Calculated properties

Al$_{5}$Ni$_{2}$Ti(100) (space group No. 139), 7.8 Å thick layer; HSE12s (remark: doubtful: it includes the strain energy of another functional's geometry); surface energy σ: 1.93 J m-2
ordered Zr$_{0.75}$Ti$_{0.25}$N(100) (space group No. 139), 4.5 Å thick layer; DFT-HSE06 (remark: doubtful: it includes the strain energy of another functional's geometry); surface energy σ: 1.52 J m-2
BiAu$_{2}$Y$_{2}$(100) (space group No. 127), 3.9 Å thick layer; DFT-HSE06 (remark: doubtful: it includes the strain energy of another functional's geometry); surface energy σ: 0.87 J m-2
ZrNiP$_{2}$(100) (space group No. 129), 7.2 Å thick layer; DFT-PBEsol; surface energy σ: 1.84 J m-2
ordered Ga$_{0.2}$Al$_{0.8}$N(100) (space group No. 82), 10.4 Å thick layer; DFT (LDA) (remark: doubtful: it includes the strain energy of another functional's geometry); surface energy σ: 4.33 J m-2
CoTi(100) (space group No. 62), 13.0 Å thick layer; r2SCAN+rVV10; surface energy σ: 2.75 J m-2
BaSrAu4 (space group Immm), (100) surface, 9.5 Å film; DFT-PBEsol; surface energy σ: 0.80 J m-2
Pb$_{2}$Lu(101) (space group No. 139), 10.9 Å thick layer; MS-B86bl (remark: doubtful: it includes the strain energy of another functional's geometry); surface energy σ: 0.66 J m-2
UBC(100) (space group No. 63), 3.6 Å thick layer; MACE-MPA-0 (machine-learned potential); surface energy σ: 2.09 J m-2
AlZn$_{3}$Ag$_{3}$(0001) (space group No. 176), 4.4 Å thick layer; DFT-HSE06 (remark: doubtful: it includes the strain energy of another functional's geometry); surface energy σ: 0.77 J m-2
GaReSi(110) (space group No. 129), 4.5 Å thick layer; HSEsol (remark: doubtful: it includes the strain energy of another functional's geometry); surface energy σ: 2.59 J m-2
SnFe$_{5}$(110) (space group No. 12), 14.2 Å thick layer; HSE12s (remark: doubtful: it includes the strain energy of another functional's geometry); surface energy σ: 1.61 J m-2